Computed values

IrF6/AlH(CH3)2 thermal ALD of IrAl (IrF6 dosed first) on Al/Ir-terminated IrAl(110), doses: 10 Pa for 2 s then 100 Pa for 10 s, with 5 s purges
functional: a mean-field microkinetic model on optB88-vdW//rev-vdW-DF2 (worse than guessing on published processes)
remark: this model missed its lab check; some by-products' volatility is assumed; saturation is unsure, as dense layers rebuild the surface; no growth of IrAl, with solid C favoured; that may be false, as this functional puts deposition too far uphill; the co-reactant alone keeps depositing its own metal; not yet steady; the outcome rests on a by-product's vapour pressure, which is very unsure; a gap in growth may be false, as a full layer can jam in the model
net Al GPC at 400 °C: -0.11 atoms/nm²
net Ir GPC at 400 °C: 0.00 atoms/nm²

thermal ALD of RhAl on Al/Rh-terminated RhAl(110) from RhCp(CO)2, then AlH(CH3)2, doses: 10 Pa for 2 s then 100 Pa for 10 s, with 5 s purges
functional: a mean-field microkinetic model on optB88-vdW//rev-vdW-DF2 (worse than guessing on published processes)
remark: this model missed its lab check; the model has no sink for the precursor's carbon, so any that stays limits growth; no growth of RhAl, with solid C favoured; that may be false, as this functional puts deposition too far uphill; not yet steady
net Al GPC at 200 °C: 0.0090 atoms/nm²
net Rh GPC at 200 °C: 0.00 atoms/nm²

thermal atomic layer deposition of CoAl on the Al/Co-terminated CoAl(110) surface with CoH(PF3)4 followed by Al(N(CH3)2)3 and finally H2, doses: 10 Pa for 2 s then 100 Pa for 10 s then 100 Pa for 10 s, with 5 s purges
functional: a mean-field microkinetic model on r2SCAN+rVV10//rev-vdW-DF2 (worse than guessing on published processes)
remark: this model missed its lab check; growth from the precursor alone may be false; the slab's lower magnetic state isn't used; no growth of CoAl, with solid AlF3 favoured; that may be false, as this functional puts deposition too far uphill; not yet steady
net Al GPC at 200 °C: -0.0085 atoms/nm²
net Co GPC at 200 °C: 0.00 atoms/nm²
net Al GPC at 300 °C: -0.022 atoms/nm²
net Co GPC at 300 °C: 0.0072 atoms/nm²
net Al GPC at 400 °C: -0.029 atoms/nm²
net Co GPC at 400 °C: 0.023 atoms/nm²

thermal ALD of Al3Sc on Al/Sc-terminated Al3Sc(111) from Sc(N(CH3)2)3, then Al(C2H5)3, doses: 10 Pa for 2 s then 100 Pa for 10 s, with 5 s purges
functional: a mean-field microkinetic model on r2SCAN+rVV10//rev-vdW-DF2 (worse than guessing on published processes)
remark: this model missed its lab check; growth from the precursor alone may be false; the model has no sink for the precursor's carbon, so any that stays limits growth; saturation is unsure, as dense layers rebuild the surface; no growth of Al3Sc, with solid C favoured; that may be false, as this functional puts deposition too far uphill; not yet steady
net Al GPC at 200 °C: 0.00 atoms/nm²
net Sc GPC at 200 °C: 0.00 atoms/nm²

NiAl film grown by thermal ALD from successive NiCl2, AlI3 and H2 exposures, in that order, on Al/Ni-terminated NiAl(110), doses: 10 Pa for 2 s then 100 Pa for 10 s then 100 Pa for 10 s, with 5 s purges
functional: a mean-field microkinetic model on optB88-vdW//rev-vdW-DF2 (worse than guessing on published processes)
remark: this model missed its lab check; growth from the precursor alone may be false; no growth of NiAl; that may be false, as this functional puts deposition too far uphill; not yet steady
net Al GPC at 100 °C: 0.00 atoms/nm²
net Ni GPC at 100 °C: 0.10 atoms/nm²

thermal ALD of Al3Ti on Al-terminated Al3Ti(110) from Ti(N(CH3)2)3Cp, then Al(CH3)3, then H2, doses: 10 Pa for 2 s then 100 Pa for 10 s then 100 Pa for 10 s, with 5 s purges
functional: a mean-field microkinetic model on rev-vdW-DF2 (worse than guessing on published processes)
remark: this model missed its lab check; the model has no sink for the precursor's carbon, so any that stays limits growth; saturation is unsure, as dense layers rebuild the surface; no growth of Al3Ti, with solid TiC favoured; that may be false, as this functional puts deposition too far uphill
net Al GPC at 100 °C: 0.00 atoms/nm²
net Ti GPC at 100 °C: 0.00 atoms/nm²

thermal ALD of CuAl2 on Al-terminated θ-CuAl2(001) from Cu(acac)2, then Al(CH3CH(CH2)CH3)3, doses: 10 Pa for 2 s then 100 Pa for 10 s, with 5 s purges, acac: acetylacetonate
functional: a mean-field microkinetic model on rev-vdW-DF2 (worse than guessing on published processes)
remark: this model missed its lab check; the precursor already loosens a ligand as it lands; the model has no sink for the precursor's carbon, so any that stays limits growth; saturation is unsure, as dense layers rebuild the surface; no growth of CuAl2, with solid Al2O3 favoured; that may be false, as this functional puts deposition too far uphill; the co-reactant alone keeps depositing its own metal; not yet steady
net Al GPC at 100 °C: 0.00 atoms/nm²
net Cu GPC at 100 °C: 0.00 atoms/nm²

thermal ALD of Al3Ta on Al-terminated Al3Ta(110) from Ta(CH3O)5, then AlH(CH3)2, doses: 10 Pa for 2 s then 100 Pa for 10 s, with 5 s purges
functional: a mean-field microkinetic model on rev-vdW-DF2 (worse than guessing on published processes)
remark: this model missed its lab check; the model has no sink for the precursor's carbon, so any that stays limits growth; saturation is unsure, as dense layers rebuild the surface; by-products leave only because the model's crowding weakens their binding; the cycles deposit an excess of the co-reactant's metal, with solid Al2O3 favoured; the co-reactant alone keeps depositing its own metal
net Al GPC at 300 °C: 48 atoms/nm²
net Ta GPC at 300 °C: 0.00 atoms/nm²
net Al GPC at 400 °C: 3200 atoms/nm²
net Ta GPC at 400 °C: 0.00 atoms/nm²

AB-type thermal ALD process (A = Ru(CO)5, B = Al(CH3CH(CH2)CH3)3) for RuAl on Al-terminated RuAl(100), doses: 10 Pa for 2 s then 100 Pa for 10 s, with 5 s purges
functional: a mean-field microkinetic model on optB88-vdW//rev-vdW-DF2 (worse than guessing on published processes)
remark: this model missed its lab check; growth from the precursor alone may be false; the model has no sink for the precursor's carbon, so any that stays limits growth; unlimited, CVD-like growth from an endless supply of gas, off the film's composition, with solid C favoured; the co-reactant alone keeps depositing its own metal
net Al GPC at 400 °C: 650000 atoms/nm²
net Ru GPC at 400 °C: 0.20 atoms/nm²

thermal ALD of TiAl on Al-terminated γ-TiAl(110) from Ti(C6H6)2, then AlH3(N(CH3)3), doses: 10 Pa for 2 s then 100 Pa for 10 s, with 5 s purges
functional: a mean-field microkinetic model on optB88-vdW//rev-vdW-DF2 (worse than guessing on published processes)
remark: this model missed its lab check; the model has no sink for the precursor's carbon, so any that stays limits growth; some by-products' volatility is assumed; saturation is unsure, as dense layers rebuild the surface; the cycles deposit an excess of the co-reactant's metal, off the film's composition; the co-reactant alone keeps depositing its own metal
net Al GPC at 400 °C: 2100 atoms/nm²
net Ti GPC at 400 °C: 0.55 atoms/nm²